{"compound": "Cl on the Cu site at the (101)[010] symmetric tilt grain boundary of θ-CuAl₂", "system": "solute concentration per unit boundary area: 1.08 nm⁻²", "method": "DFT (PBEsol)", "remark": "not checked against measurements; a lower structure of the clean boundary exists", "segregation energy from the same sort of site in bulk CuAl2 (negative if bound) (most stable site) [eV]": -1.18}